{"compound": "Al_2/TiO2(110) (rutile, clean surface)", "system": "lowest-energy structure found, unreacted with the surface", "method": "rev-vdW-DF2", "remark": "the same calculation in r2SCAN+rVV10 missed its lab check; an atom lies within the surface; the lowest form lies wholly beneath the top layer; depends on the slab's thickness", "energy per atom relative to the bulk metal [eV]": -1.18, "binding energy per atom against free atoms (positive if bound) [eV]": 4.52}
{"compound": "4-atom palladium nucleus on the clean TaC(100) surface", "system": "lowest-energy structure found, unreacted with the surface", "method": "r²SCAN+rVV10", "remark": "this method missed its lab check; this method wrongly makes the bulk metal magnetic", "energy per atom relative to the bulk metal [eV]": 0.32}
{"compound": "Ni_2 cluster on the clean wurtzite ZnO(10-10) surface", "system": "lowest-energy structure found, unreacted with the surface", "method": "rev-vdW-DF2", "remark": "the same calculation in r2SCAN+rVV10 missed its lab check", "energy per atom relative to the bulk metal [eV]": 1.80}
{"compound": "SiO2(101)-supported Ru_4 (α-cristobalite phase, 2.4 –OSiMe3 and 2.4 –OH per nm² of surface)", "system": "lowest-energy structure found, unreacted with the surface", "method": "DFT-PBEsol", "remark": "the same calculation in r2SCAN+rVV10 missed its lab check; may include a change of the surface itself; an atom lies within the surface; the flat form isn't level", "energy per atom relative to the bulk metal [eV]": 3.71, "binding energy per atom against free atoms (positive if bound) [eV]": 4.05}
{"compound": "Cu_6 on bare Ge(100)-p(2×2) with tilted (buckled) dimers", "system": "lowest-energy structure found, unreacted with the surface", "method": "r²SCAN+rVV10", "remark": "this method missed its lab check; rests on an intact structure that is metastable against reacting with the surface", "energy per atom relative to the bulk metal [eV]": 0.71, "binding energy per atom against free atoms (positive if bound) [eV]": 3.42}
{"compound": "2-atom molybdenum nucleus on the clean GaAs(110) surface", "system": "putative global minimum, including any reaction with the surface", "method": "rev-vdW-DF2", "remark": "the same calculation in r2SCAN+rVV10 missed its lab check; an atom lies within the surface; it reacts with the surface, and a lower structure may well be missing", "energy per atom relative to the bulk metal [eV]": 2.04}
{"compound": "a 6-atom Mg cluster on bare β-Si3N4(0001)", "system": "lowest form found, unreacted with the surface", "method": "r²SCAN+rVV10", "remark": "this method missed its lab check; the surface is metastable, as it has a lower form; the flat form isn't level", "energy per atom relative to the bulk metal [eV]": -1.34, "binding energy per atom against free atoms (positive if bound) [eV]": 3.16, "energy to split into adsorbed clusters of 4 and 2 atoms [eV]": -1.86, "energy to split into adsorbed clusters of 3 and 3 atoms [eV]": -1.69}
{"compound": "Co_4 on bare La2O3(0001) (hexagonal phase)", "system": "lowest-energy structure found, unreacted with the surface", "method": "r²SCAN+rVV10", "remark": "this method missed its lab check; the reference is hcp Co, though this method puts fcc lower", "energy per atom relative to the bulk metal [eV]": 1.92}
{"compound": "4-atom Rh cluster on the hydroxylated m-HfO2 (-111) surface, with terminal and bridging OH coverages of 2.3 and 2.3 nm⁻²", "system": "lowest-energy structure found, unreacted with the surface", "method": "rev-vdW-DF2", "remark": "the same calculation in r2SCAN+rVV10 missed its lab check; rests on an intact structure that is metastable against reacting with the surface", "energy per atom relative to the bulk metal [eV]": 2.28, "binding energy per atom against free atoms (positive if bound) [eV]": 3.83, "energy to split into adsorbed clusters of 2 and 2 atoms [eV]": 2.28}